DFT results

| Formula | Symmetry | Functional | Result |
|---|---|---|---|
| rhombohedral TaBiBa2O6 | - | r2SCAN meta-GGA | Fröhlich coupling constant for electrons 2.06; binding energy of the large electron polaron 142.3 meV; ε_∞ (polaron model input) 5.14; average LO phonon energy 67 meV |
| monoclinic Rb2TeSe4 | C2/m | r2SCAN+rVV10 | Fröhlich coupling constant for electrons 1.80; binding energy of the large electron polaron 32.0 meV; average LO phonon energy 17 meV; static dielectric constant ε_0 in the Fröhlich polaron model 14.3 |
| tetragonal sodium gold fluoride NaAuF4 | I4/mcm | r2SCAN meta-GGA | Fröhlich coupling constant for electrons 7.03; average LO phonon energy 37 meV; ε_∞ (polaron model input) 2.48; static dielectric constant ε_0 in the Fröhlich polaron model 4.9 |
| orthorhombic Sc2Se2S | Immm | r2SCAN+rVV10 | Fröhlich coupling constant for electrons 0.90; binding energy of the large electron polaron 36.9 meV; dimensionless Fröhlich parameter α (holes) 0.77; binding energy of the large hole polaron 31.9 meV; average LO phonon energy 41 meV; static dielectric constant ε_0 in the Fröhlich polaron model 20.6 |